First-principles data

Calculations on the reaction Ti-O + CH3OH → Ti-OCH3 + H-O of one molecule with one Ti-O bond in amorphous TiO₂ network (for one representative 1.95 Å Ti–O bond, attacked Ti coordinated by 6 O, leaving O by 3 Ti, at 107° and 135° to the breaking bond) with r2SCAN+rVV10 (remark: barely checked against measurements; a learned potential made the glass; other bonds change too; probably about 0.2 eV too low, to judge by coupled cluster on molecules; the search is unsure in glasses with a metal; includes the molecule's move from another atom, where it may react more easily; the attacked bond doesn't fully break; a higher saddle may lie on the way) yield an energy barrier relative to the most stable pre-reaction complex at the bond of 0.97 eV.
With CCSD(T)//ωB97X-D3(BJ), we obtain for the gas-phase dissociative electron attachment e⁻ + AlMe2(CH2tBu) → AlMe(CH2tBu)⁻ + CH3 (remark: not checked against measurements) a thermochemical threshold E_th(0 K) of 2.44 eV.
Calculations on Be_Al at an (a+c)-type threading mixed dislocation in aluminum nitride [P6₃mc, no. 186] (slip vector 1/3⟨11-23⟩, slip plane (11̄00), line sense [0001], minimum-energy core found, single defect in a cell 10.0 Å long along the line) with r²SCAN (remark: this method missed its lab check in Si; may not be converged with the cell's size) yield a binding energy to the dislocation in charge state -1 (positive = attractive) of 2.09 eV and a binding energy to the dislocation in charge state 0 (positive = attractive) of 2.75 eV.
Calculations on C₂H₅/θ-CuAl₂(101) (Al/Cu-terminated) (slab area 1.41 × 10⁻¹⁴ cm² per cell) with r2SCAN+rVV10//rev-vdW-DF2 (remark: not checked against measurements; the surface itself rearranges; may be far too high, as forms that rebuild the surface were set aside) yield an average formation energy per adsorbate with respect to CH₄ and H₂ gases, 8.5 adsorbates/nm² of 1.63 eV.
With PBEsol (partly with r2SCAN force constants) + T-matrix and Boltzmann transport, we obtain for Cd on In's site in bixbyite In2O3 [Ia-3] (C2-symmetric In site, charge -1, no free-carrier scattering, 1e20 defects/cm³) (remark: the same calculation in r2SCAN missed its lab check on dopants that give free carriers; the defect's scattering is probably a little low) a lattice thermal conductivity (LTC) at T = 200 K of 20.8 W/(m·K), a lattice thermal conductivity (LTC) at T = 400 K of 8.95 W/(m·K) and a lattice thermal conductivity (LTC) at T = 600 K of 5.97 W/(m·K).
With HSE06-D3(BJ)//r2SCAN+rVV10, we obtain for the reaction H2O(g) → OH* + H* (dissociative adsorption; OH goes to the In atom and H to the As atom) at two bonded surface atoms (bare In and bare As) on bare InAs(110) (slab model with a 1.57 nm² lateral cell) (remark: r2SCAN+rVV10 missed its lab check on barriers) a ΔE‡ (from the adsorbed state) of 1.70 eV, an E_TS relative to separated reactants of 0.88 eV and a reverse activation energy of 0.58 eV.
With r2SCAN ΔSCF on r2SCAN+rVV10 geometries, we obtain for a surface O atom (bonded to Si, and to Sb of the adsorbate; 0.3 Å below the adsorbate-free surface's top heavy atom) beside the adsorbed product of the step O-Sb(OEt)2* + H → O-Sb(OEt)* + EtOH (earlier: Sb(OEt)3 binds at O-H and loses OEt as EtOH) on OH-terminated α-cristobalite SiO₂(101) bearing 4.9 single Si–OH groups per square nanometer (areal coverage of 0.61 per square nanometer) (remark: its lab check passed, but had no case like this; the product may have lower forms; less sure, as electrons probably drifted into a level that the hole pulls down) an O 1s core-level binding energy (CLBE, from the surface's pre-adsorption vacuum level, aligned to one measured peak) of 536.92 eV, a XPS chemical shift of O 1s from the substrate component of -1.05 eV and a final-state relaxation term in BE(O 1s) − BE(substrate O 1s) of -0.68 eV.
Calculations on a C atom (bonded to H and 2 C; one of 5 alike) of intact adsorbed aniline on F-terminated m-HfO₂(1̄11) (18.3 F nm⁻²) (areal coverage of 0.76 per square nanometer) with r2SCAN ΔSCF on r2SCAN+rVV10 geometries (remark: not checked against measurements; the surface is metastable, as it has a lower form; a bond of the surface opens) yield a C 1s XPS chemical shift vs. C bonded to H and 2 C in gaseous aniline, mean of 5 such atoms of 0.85 eV, an initial-state part of the C 1s shift (relative to C bonded to H and 2 C in gaseous aniline, a mean over 5 such atoms) of 1.83 eV and a final-state (screening) part of the C 1s shift (relative to C bonded to H and 2 C in gaseous aniline, a mean over 5 such atoms) of -0.98 eV.
With r2SCAN molecular dynamics, we obtain for the recoil ejection of CuCl from the surface of copper (111) (clean starting surface, added chlorine coverage 6.1 nm⁻²) (single trajectory, E_recoil = 6.766 eV, whole-group kick of CuCl (shared ligands counted) outward along the surface normal, 9 Cu-Cu + 2 Cl-Cu anchoring bonds, Cu depth 1.86 Å below the highest atom, 0.66 nm² cell at 0 K) a change in potential energy ΔU at t = 15.18 fs of 0.62 eV, a change in potential energy ΔU at t = 30.37 fs of 1.31 eV, a change in potential energy ΔU at t = 45.85 fs of 1.92 eV, a change in potential energy ΔU at t = 62.72 fs of 2.73 eV, a change in potential energy ΔU at t = 81.31 fs of 3.14 eV and a change in potential energy ΔU at t = 103.49 fs of 3.67 eV.
Calculations on P42/nmc tetragonal ZrO₂:(Sc,Cl), Sc on 6.25% of cation sites, Cl on 3.12% of anion sites (zero stress, one Zr₃₀Sc₂O₆₂Cl₂ special quasirandom structure (SQS)) with LDA (remark: the same calculation in r2SCAN+rVV10 missed its lab check; the tetragonal cell is distorted, and is tetragonal only on average; linear only in small fields; functionals disagree widely) yield an average clamped static dielectric constant of 44.3, a smallest principal component of the clamped static dielectric tensor of 20.5, a middle principal static relative permittivity at fixed strain of 44.6 and a largest principal static dielectric constant at fixed strain of 67.9.
With LAK on r2SCAN geometries, we obtain for a Ga atom (bonded to 4 O; 3.69 Å from the defect) at an O vacancy (charge +2; the missing O was bonded to 3 Ga; nearest metals Ga at 2.0 Å, Ga at 2.1 Å, Ga at 2.2 Å, In at 3.2 Å and Ga at 3.7 Å) in a-InGaO (In:Ga = 1:2) (remark: such values missed their lab check; a learned potential made the glass; includes a lasting rearrangement of the glass) a ⁷¹Ga NMR quadrupolar coupling parameter C_Q of -20.8 MHz.
With r²SCAN, we obtain for a substitutional iron atom in carbon [Fd3̄m, no. 227] (q = +1, 1 unpaired spin) a diagonal element of the isotropic on-site force-constant matrix of Fe of 37.0 eV/Å².